Simulation summary

Formula; System; Method; Remark; NQCC C_Q for ¹⁷O [MHz]
melt-quenched amorphous InGaZnO4 (quench rate 3 K/ps); "O atom (bonded to 2 In and 3 Zn; to 2 In and 2 Zn without the defect; 2.77 Å from the defect) at an O vacancy (charge 0; the missing O was bonded to 1 In, 1 Ga and 2 Zn; nearest metals Zn at 1.4 Å, Zn at 1.7 Å, In at 2.3 Å, Ga at 2.7 Å and Ga at 3.1 Å)"; LAK on r2SCAN geometries; "such values missed their lab check; a learned potential made the glass; includes a lasting rearrangement of the glass"; -1.45